Simulation summary

ωB97M-V/SMD//B3LYP-D4 with no outer waters run on solution-phase equilibrium C3H10N2 + [Cu(H2O)6]²⁺ ⇌ [Cu(C3H10N2)(H2O)3]²⁺ + 3 H2O (solvent: water), ligand, in any protonation state: 1,3-diaminopropane (remark: this method missed its lab check; the method's mean absolute error on like measurements is 8.1 log units; a structure keeps a stray imaginary mode) finished: log10 of the binding constant at 25 °C = 18.1, standard Gibbs energy of reaction at 25 °C = -103.2 kJ/mol
DFT (PBEsol) run on OsSi (osmium monosilicide) [Pm-3m], randomly distributed Si vacancies, 6.1 per 100 lattice sites, or 12% of the Si sites finished: density = 14.4 g/cm³, volume change from the perfect crystal with as many sites (uncertain by 0.5 points or more) = -2.5 %
RPBE on r2SCAN+rVV10 geometries run on wurtzite AlN(0001) slab between two CoAl(110) contacts held at equal potential, 8 cation planes thick, CsCl-type CoAl strained to fit the film, abrupt single-domain model (remark: the same calculation in r2SCAN+rVV10 missed its lab check; includes any change in the interface's bonding) finished: change in the electron barrier on polarization switching (pointing away from the electrode minus toward it) = -0.50 eV
r2SCAN-D4/SMD//B3LYP-D4 with 12 explicit outer waters run on the aqueous equilibrium [Cu(H2O)4]⁺ + H2NSO3⁻ ⇌ [Cu(H2NSO3)(H2O)3] + H2O, ligand, in any protonation state: sulfamate (remark: the same calculation in ωB97M-V/SMD missed its lab check; the method's mean absolute error on like measurements is 1.9 log units) finished: log10 of the binding constant at 25 °C = 4.1
r2SCAN+rVV10 run on adsorbate-free W (110) facet, surface W atom (bonded to 10 W, and to F of the adsorbate; 0.3 Å above the adsorbate-free surface's top heavy atom) beside reacted hexafluorobutadiene (split into 3 × F (on W) and C4F3 (on W)), coverage 0.88 per nm² (remark: other products may be lower) finished: shortest bond length W-W = 2.64 Å, longest bond length W-W = 3.35 Å, bond length W-F (to the adsorbate) = 1.87 Å
r2SCAN + Boltzmann transport with a constant mean free path run on MnP-type rhodium monogermanide, r2SCAN structure, axes b < a < c (remark: not checked against measurements) finished: transverse orbital magnetoresistance Δρ/ρ (averaged over three axes, with field times mean free path at 100 T nm) = 1.2 %, transverse orbital magnetoresistance Δρ/ρ (averaged over three axes, with field times mean free path at 1000 T nm) = 37 %, longitudinal orbital magnetoresistance Δρ/ρ (averaged over three axes, with field times mean free path at 100 T nm) = 0.83 %, longitudinal orbital magnetoresistance Δρ/ρ (averaged over three axes, with field times mean free path at 1000 T nm) = 29 %
RPBE//r2SCAN+rVV10 run on otherwise H-passivated Si(001)-2×1 surface, reaction Si2H5* + H* → SiH2* + SiH4(g) (elimination from an adsorbed fragment; the group's SiH3 leaves with the other site's H, and its Si atom bonds to that site) at the two atoms of one dimer (Ge-Si2H5 and Ge-H), 2.36 nm² cell (remark: not checked against measurements; a lower path may exist) finished: activation barrier = 2.15 eV, reverse barrier (from the adsorbed products) = 1.06 eV, overall barrier (largest rise from any state to a later one, desorption included) = 2.22 eV
r2SCAN+rVV10 run on clean Ge(111)-(2×2) with adatoms, reaction Ge2H6(g) → GeH3* + GeH3* (dissociative adsorption; GeH3 goes to the Ge adatom and GeH3 to the Ge rest atom) at an adatom and the nearest rest atom (bare Ge and bare Ge), 1.66 nm² cell (remark: this method missed its lab check on barriers) finished: activation barrier (from the adsorbed state) = 0.79 eV, transition-state energy (relative to the separated reactants) = 0.41 eV, reverse barrier = 1.75 eV, overall barrier (largest rise from any state to a later one) = 0.79 eV